Simulation summary

We ran r2SCAN meta-GGA on the (010) surface of Mo2SiGe3 (Cm) (6.5 Å film) and found that its WF is 4.66 eV.

When Al1 Co1 Pt1 Ti1 (R3m) is calculated with OFR2, the largest local spin magnetic moment μ_spin is 1.456 μ_B.

We ran HSE06 hybrid DFT on Ag1 Cu1 Ni2 Ru2 (Pm) and found that its calculated band gap E_g is 0.00 eV.

We ran r2SCAN meta-GGA on a substitutional Sr impurity at the Ba site (Sr_Ba) in Ba2 In1 O6 Os1 (Fm-3m) (1 of 8 replaced) (remark: not the ground state) and found that its a is 8.220 Å, its mean dopant-site bond length (CN = 12) is 2.872 Å and its atomic volume change ΔΩ/Ω_0 is -0.617 %.

When TiBrClI (P21/m) is calculated with rev-vdW-DF2, the mean atomic volume is 29.1 Å3/atom.

We ran DFT (PBEsol) on the (0 0 1) face of inverse perovskite Sr3GeO (Pnma) (10.6 Å thick film) and found that its electron affinity χ is 1.88 eV.

When a substitutional Zn impurity at the In site (Zn_In) in Fe1 Hf6 In2 (P-62m) (1 of 6 replaced) is calculated with r2SCAN-L, the density of electronic states g(E) within roughly 0.4 eV on either side of the Fermi level is 1.046 states/eV per atom.

When the (1 1 0) face of Ge2 Mo1 Si2 W1 (P4/mmm) (6.9 Å thick film) is calculated with r2SCAN+SOC, the density of electronic states g(E) within roughly 0.2 eV on either side of the Fermi level is 0.692 states/eV per atom.